Crystal; Space group; System; Method; Remark; Result
homogeneous gas-phase protolytic reaction between PtCl2(CO)2 and PH3 producing Pt(PH2)Cl(CO)2 and HCl; -; -; r²SCAN-D4//ωB97X-D3(BJ); the same calculation in ωB97M-V missed its lab check on transition metals' reaction enthalpies; enthalpy of reaction at 298 K -2.4 kJ mol⁻¹
low-cristobalite SiO2(101) with 4.9 single silanol groups per square nanometre; -; "reaction O-H* + Ni(dmamp)2 → O-Ni(dmamp)* + Hdmamp (first ligand exchange; dmamp = 1-dimethylamino-2-methyl-2-propoxo), surface supercell of 1.63 nm²"; r²SCAN+rVV10; not checked against measurements; "adsorption energy before reaction (negative if bound) -1.83 eV; reaction energy from separated reactants to separated products -0.28 eV; reaction energy ΔE, separated reactants → adsorbed products (before desorption) -1.46 eV; desorption energy of the volatile product 1.18 eV"
amorphous In-Zn oxide (In:Zn = 1:5); -; "Zn atom (neighbours O at 1.96, 2.00 and 2.04 Å; H at 1.59 Å; nearest metal Zn at 2.72 Å; 1.59 Å from the defect) at an O vacancy with one H 3.5 Å away (charge -1; as H on metal; the missing O was bonded to 1 In and 3 Zn; the metals nearest to the vacant site are In at 1.6 Å, Zn at 1.9 Å, Zn at 2.6 Å, Zn at 2.6 Å and Zn at 3.0 Å)"; LAK ΔSCF on r²SCAN geometries; "not checked against measurements; a learned potential made the glass; metals trap two of the electrons, and in HSE06 such forms are almost never as stable as charge +1; includes a lasting rearrangement of the glass; without the cell's charged background, about 0.2 eV higher per unit of positive charge"; Zn 2p core-level binding energy shift relative to the Zn average in the defect-free film 0.06 eV
hydroxyl-covered wurtzite-type ZnO(0001) bearing 5.6 bridge-bonded OH groups per square nanometer; -; "O atom (in C4H10AlO; bonded to C and Al, and to Zn of the surface) of the adsorbed product of the step O-H* + AlMe2(OiPr) → O-AlMe(OiPr)* + CH4, surface coverage 0.92 nm⁻²"; r²SCAN+rVV10; "the slab has an unscreened polarization field; the product may have lower forms"; "r(O-C) 1.44 angstrom; r(O-Al) 1.87 angstrom; adsorbate–surface O–Zn bond length 2.06 angstrom; perpendicular height above the outermost heavy atom of the adsorbate-free substrate 0.7 angstrom"
clean Cu(100); -; ordered monolayer of the carboxylic acid C12H25NO2 (R-COOH → RCOO* + ½ H2, R = 11-aminoundecyl), 3.94 molecules/nm², 1 per cell; BEEF-vdW on rev-vdW-DF2 geometries; "this kind of calculation missed its lab check; such changes were mostly too negative"; WF shift vs. uncoated substrate -0.38 eV
an O vacancy in amorphous In-Mg-Zn oxide (In:Mg:Zn = 3:1:2); -; mean over sites; DD-PBE0 + transition-state theory with r²SCAN prefactors; "a learned potential made the glass; not checked against measurements"; "log10 of the vacancy hop rate (s⁻¹), lowest-barrier hop, charge state +2, 100 °C 2.7; log10 of the vacancy hop rate (s⁻¹), lowest-barrier hop, charge state +2, 250 °C 5.7; log10 of the vacancy hop rate (s⁻¹), lowest-barrier hop, charge state +2, 400 °C 7.3"
clean 2×1-reconstructed Si(001) surface; -; "band of the wag of AsH2 bonded to Si (mixed with the antisymmetric Si-C stretch of CH bonded to three Si; skeletal bend at CH bonded to three Si; one mode per cell) at the reacting site after the step AsH3(g) → AsH2* + H* (at the two atoms of one dimer (bare Si and bare C)), simulation cell of 2.4 nm²"; rev-vdW-DF2; "the product may have lower forms; less sure, as it couples to atoms that were held"; harmonic frequency ω 568 cm-1
Cl_O in amorphous Ga-Zn oxide (Ga:Zn = 1:1); -; Fermi level at the CB minimum, reservoirs ½Cl2 and ½O2; HSE06 (relaxed in HSE06); "a learned potential made the glass; not checked against measurements"; standard deviation of the defect formation energy across sites (q = +1) 0.33 eV
adsorbate-free InP(001) in the 2×4 mixed-dimer structure; -; neutral Se atom on P's site, surface supercell of 2.77 nm²; HSE06-D3(BJ)//r²SCAN+rVV10; "r2SCAN+rVV10 missed its lab check; the reference's carrier lies at the surface, so it depends on that one's depth"; "ΔE_seg from atomic layer 7 to atomic layer 1 (top layer = 1), negative if favourable -0.90 eV; segregation energy from the seventh atomic layer to the third atomic layer (negative if favourable) -0.55 eV; E_seg, 7th → 5th atomic layer, negative if favorable -0.13 eV"
In-Ga-O in the amorphous phase (In:Ga at. ratio 1:5); -; O atom (bonded to 3 Ga at 1.84 to 1.90 Å), non-defective cell, melt-quench realization 6; LAK on r²SCAN geometries; "such values missed their lab check; a learned potential made the glass"; oxygen-17 quadrupolar coupling C_Q 5.52 MHz
the aqueous cleavage of the Ge-Ge bond of Ge(GeH3)(OH)2-GeH3 (a cluster model of germanium) by HF; -; 2 further explicit waters, etchant at 1 mol/L, direct path with no adduct; r²SCAN-D4/SMD//B3LYP-D4; "this method missed its lab check; ωB97M-V's barriers for Ge and SiGe are far above those from measured etch rates"; "Gibbs free energy of activation ΔG‡ at 25 °C for the greatest climb from the reactants or any previously reached minimum 127.1 kJ mol⁻¹; log10 of the Eyring rate constant per bond (s⁻¹) at 25 °C and 1 M etchant -9.5"
amorphous In-Zn oxide (In:Zn = 1:2); -; "Zn atom (bonded to 4 O; 3.60 Å from the defect) at an O vacancy with one H 2.9 Å away (charge -1; as H on metal; the missing O was bonded to 1 In and 3 Zn; the metals nearest to the vacant site are Zn at 1.5 Å, Zn at 1.6 Å, Zn at 1.9 Å, In at 2.7 Å and In at 2.9 Å)"; HSE06 on r²SCAN geometries; "such values missed their lab check; a learned potential made the glass; metals trap two of the electrons, and in HSE06 such forms are almost never as stable as charge +1"; ⁶⁷Zn quadrupole coupling constant (C_Q) 13.8 MHz
clean RuAl(110); -; ordered monolayer of the thiol C11H22S (R-SH → RS* + ½ H2, R = undec-10-enyl), 3.19 molecules/nm², 2 per cell; optB88-vdW on rev-vdW-DF2 geometries; "not checked against measurements; r2SCAN+rVV10's magnetism here may be an artefact"; grafting energy per molecule from the vapour onto the ungrafted surface (favourable when negative) -3.11 eV
amorphous oxide with a metal composition of In:Ga:Zn = 3:2:1; -; 102 O atoms, non-defective cell, melt-quench realization 8; r2SCAN; "not checked against measurements; a learned potential made the glass"; "average initial-state chemical shift in O 1s binding energy for the 7 atoms coordinated to 3 In and 1 Zn, with respect to the mean over all oxygen atoms 0.06 eV; mean O 1s core-level binding-energy shift in the initial-state approximation for the 9 sites bonded to 4 In, with respect to the mean of all O sites -0.08 eV; average initial-state chemical shift in O 1s binding energy for the 13 atoms coordinated to 1 In and 2 Ga, with respect to the mean over all oxygen atoms 0.03 eV; initial-state O 1s core-level shift (CLS) averaged over the 4 sites bonded to 1 In, 2 Ga and 1 Zn and referenced to the mean binding energy of all O sites 0.24 eV; initial-state O 1s core-level shift (CLS) averaged over the 5 sites bonded to 1 In, 1 Ga and 1 Zn and referenced to the mean binding energy of all O sites -0.19 eV; initial-state O 1s core-level shift (CLS) averaged over the 4 sites bonded to 1 In, 1 Ga and 2 Zn and referenced to the mean binding energy of all O sites 0.35 eV"
CSi; No. 216; Ti substituting for Si at the C core of a 90° Shockley partial, Burgers vector 1/6⟨112⟩, line along ⟨110⟩, glide plane (111), core structure: glide set, with the double-period reconstruction, one defect per 12.3 Å of line; HSE06 on r²SCAN geometries; not checked against measurements; "most stable charge state at the dislocation core with the Fermi level at mid-gap 0.00 e; ground-state charge of the defect in bulk material away from the dislocation, EF at the middle of the band gap 0.00 e"
RhSi; Pnma; W migration by the vacancy mechanism, on Rh's site, paired with a vacancy of Rh, axes b < a < c; r2SCAN; -; "net Bader charge of the W atom in the transition state 0.37 e; transition-state tungsten magnetic moment 0.23 Bohr magnetons; saddle-point relaxation volume 3.0 Å^3; shortest W-Si interatomic distance at the saddle point 2.47 angstrom; shortest W-Rh interatomic distance at the saddle point 2.81 angstrom"
amorphous oxide with a metal composition of In:Ga:Zn = 4:1:1; -; "H atom (neighbours Ga at 1.64 Å (which has 3 O), In at 1.98 Å (5 O); nearest O at 2.52 and 2.55 Å) at interstitial H (charge -1; as H on metal; nearest metals Ga at 1.6 Å, In at 2.0 Å, In at 3.1 Å, In at 3.3 Å and In at 3.4 Å)"; r2SCAN; "such values missed their lab check, which had only other elements; a learned potential made the glass; usually not the lowest form at this charge; includes a lasting rearrangement of the glass"; "²H NMR quadrupolar coupling parameter C_Q 0.077 MHz; electric field gradient asymmetry parameter 0.12"
MoN; Pnma; Ge migration by the vacancy mechanism, on Mo's site, paired with a vacancy of Mo, axes b < c < a; r2SCAN; "this method missed its lab check; the perfect host can distort, which makes this less sure; a structure wasn't relaxed in its final electronic state"; activation energy for diffusion with a frozen-in vacancy concentration 1.68 eV
In-Ga-O in the amorphous phase (In:Ga at. ratio 3:1); -; O atom (bonded to 3 In at 2.05 to 2.13 Å), non-defective cell, melt-quench realization 8; LAK on r²SCAN geometries; "such values missed their lab check; a learned potential made the glass"; oxygen-17 quadrupolar coupling C_Q 4.95 MHz
CN4Si2; No. 41; Pt interstitial; DD-RSH-CAM; "a lower state may be missing; this method missed its lab check on levels"; "0–0 transition energy for electron capture starting from charge state +1 4.57 eV; lattice reorganization energy λ (e⁻ capture, initial q = +1) 2.14 eV; average phonon energy ⟨ħω⟩ for electron trapping at a defect of charge +1 61 meV; classical electron capture barrier ΔEb (initial charge +1) 0.69 eV; Eem (radiative e⁻ capture, initial charge +1) 2.43 eV; 300 K emission peak width (FWHM) for capture of a CBM electron by the +1 charge state 0.94 eV"
alpha-GeSe; Pnma; vanadium (V, which isn't a vacancy) on Ge's site; r²SCAN+rVV10; this charge state isn't settled; Bader charge on V for defect charge state q = -1 1.15 e
clean Ru(0001); -; "C atom (in C13H17HfO; bonded to H, 2 C and Hf; one of 6 alike) of reacted Hf(MeCp)2Me(OMe) (split into C13H17HfO (on Ru) and CH3 (on Ru)), surface coverage 0.63 nm⁻²"; r²SCAN ΔSCF on r²SCAN+rVV10 geometries; "not checked against measurements; other products may be lower; a charge-transfer final state, so the main line may lie higher"; "core-level C 1s binding-energy shift (relative to C bonded to H, 2 C and Hf in gaseous Hf(MeCp)2Me(OMe), a weighted mean over 8 such atoms, after adding the adsorbate-free surface's work function) -0.10 eV; final-state (screening) part of the C 1s shift (relative to C bonded to H, 2 C and Hf in gaseous Hf(MeCp)2Me(OMe), a weighted mean over 8 such atoms, after adding the adsorbate-free surface's work function) -1.92 eV"
N_Si near the Si4O5N2/Si(001) interface; -; 7.3 Å from interface 1 on the Si side; TASK; "one site in one model; the same calculation in HSE06 missed its lab check"; thermodynamic transition level ε(0/-1) relative to the Si valence band maximum 0.76 eV
the reaction Al(CH3)2Cl* → Al(CH3)2* + Cl* on Al/Rh-terminated RhAl(110) precovered with 11.9 F per nm²; -; 1.01 nm² cell; rev-vdW-DF2; "this method missed its lab check on clean surfaces' barriers; the layer has a lower arrangement that the search missed; the surface itself rearranges; may include a further rebuilding of the surface; it binds differently on the clean surface"; change in apparent activation energy relative to the clean surface, both measured from the gas phase 0.04 eV
baddeleyite-type HfO2; -; Y–Cu defect pair (Y_Hf–Cu_i), charge -1, spin 1/2, about C1 symmetry, nucleus: O with 4 Hf at 2.10 to 2.32 Å and 1 Cu at 2.19 Å, 2.19 Å from the atom with the most spin; HSE06; this charge is never the stable one; "isotropic hyperfine parameter a for ¹⁷O -52.8 MHz; ¹⁷O dipolar hyperfine coupling T (A∥ = a_iso + 2T) -10.5 MHz; ¹⁷O quadrupolar coupling constant CQ 1.35 MHz; asymmetry parameter η 0.42; integrated spin magnetization in the atom's Voronoi volume 0.074 electrons; local s-channel spin population (PAW-sphere projection) 0.006 electrons"
amorphous oxide with a metal composition of In:Ga:Zn = 1:2:1; -; "In atom (with a share of the trapped electrons; neighbours O at 2.11, 2.11 and 2.24 Å; nearest metal In at 2.91 Å; 3.6 Å from the defect) at an O vacancy holding one H (charge -1; as H on metal; the missing O was bonded to 1 In and 2 Ga; nearest metals Ga at 1.9 Å, Ga at 1.9 Å, Zn at 3.0 Å, Ga at 3.1 Å and Ga at 3.2 Å)"; LAK ΔSCF on r²SCAN geometries; "not checked against measurements; a learned potential made the glass; it may ionize in a larger cell; metals trap two of the electrons, and in HSE06 such forms are almost never as stable as charge +1; includes a lasting rearrangement of the glass; without the cell's charged background, about 0.2 eV higher per unit of positive charge"; In 3d core-level binding energy shift relative to the In average in the defect-free film -0.78 eV
amorphous Al2O3 film with TaN(001) top and bottom electrodes and 4.8 × 10¹⁴ cm⁻² of extra oxygen; -; "Al atom (bonded to 4 O at 1.74 to 1.84 Å; 2.0 Å from the defect's centre; 4.0 Å into the amorphous Al2O3 from the electrode's outer plane) at an O vacancy (2.0 Å into the amorphous Al2O3 from the electrode's outer plane) in a stack"; r2SCAN; "one small model of the interface; the stack has a lower, rebuilt form; includes a wider rearrangement of the stack"; "Bader partial charge q of aluminum (ground state) 2.58 e; number of electrons gained by the core-ionized atom in bands within ~1 eV of EF 0.05"
Ga-Zn-O in the amorphous phase (Ga:Zn at. ratio 5:1); -; "Ga atom (with a share of the trapped electrons; neighbours O at 1.92, 1.92, 1.93 and 2.33 Å; nearest metal Ga at 2.41 Å; 1.76 Å from the defect) at an O vacancy (charge 0; the missing O was bonded to 3 Ga and 1 Zn; nearest metals Ga at 1.4 Å, Ga at 1.8 Å, Zn at 2.6 Å, Ga at 2.8 Å and Ga at 3.5 Å)"; LAK on r²SCAN geometries; "such values missed their lab check; a learned potential made the glass; includes a lasting rearrangement of the glass"; "C_Q(⁷¹Ga) -20.6 MHz; electric field gradient asymmetry parameter 0.53"
an O vacancy holding one H in amorphous In-Hf-Zn oxide (In:Hf:Zn = 3:1:2); -; mean over sites; HSE06 (relaxed in HSE06) + transition-state theory with r²SCAN prefactors; "a learned potential made the glass; not checked against measurements"; "log10 rate constant (s⁻¹) at 100 °C for transfer of H from metal to oxygen forming OH, lowest-barrier path, charge state +1 -4.1; log10 rate constant (s⁻¹) at 250 °C for transfer of H from metal to oxygen forming OH, lowest-barrier path, charge state +1 0.9; log10 rate constant (s⁻¹) at 400 °C for transfer of H from metal to oxygen forming OH, lowest-barrier path, charge state +1 3.7"
Ge4SSe3; No. 2; W interstitial, alloy with an ordered atomic arrangement; G0W0@r²SCAN + r²SCAN+rVV10 relaxation energies; "a lower state may be missing; spin-orbit coupling matters here, and is left out; less sure for a partly filled d or f shell; not converged with the cell's size; not checked against measurements"; (0/2−) CTL above the VBM 1.15 eV
P_Al at the RuAl(110)/α-quartz SiO2(0001) coincidence interface with O-terminated SiO2; -; substitutional on Al (2.8 Å from the interface plane, one solute per 1.26 nm²), 10:6 commensurate cells, misorientation 0°, SiO2 strains 1.1% and -1%; r2SCAN; "not checked against measurements; an idealized interface, with no sites tried inside the SiO2; the partner has distorted; may not be fully relaxed; the host has moments that may be an artifact; the interface was relaxed in a higher electronic state"; solute binding energy relative to a substitutional site in bulk RuAl, negative if bound -0.02 eV
low-density a-InGaZnO4 model with ρ = 5.53 g·cm⁻³; -; "In atom (neighbours O at 2.01, 2.11, 2.16, 2.17 and 2.22 Å; nearest metal Ga at 2.93 Å; 5.87 Å from the defect) at an O vacancy holding one H (charge 0; as H on metal; the missing O was bonded to 1 In, 1 Ga and 1 Zn; nearest metals Ga at 1.7 Å, Zn at 2.2 Å, In at 2.3 Å, Ga at 2.8 Å and Ga at 3.3 Å)"; r2SCAN; "not checked against measurements; a learned potential made the glass; it may ionize in a larger cell; this method's Ga and In couplings were 30 to 70% too small in two measured radicals; the isotropic part lacks core polarization; this form is never the stable one in HSE06"; "isotropic hyperfine interaction with the indium-115 nucleus 221 MHz; principal value of A(¹¹⁵In) with the smallest magnitude 218 MHz; principal hyperfine parameter Aii of ¹¹⁵In (second largest in magnitude) 218 MHz; principal value of A(¹¹⁵In) with the largest magnitude 226 MHz"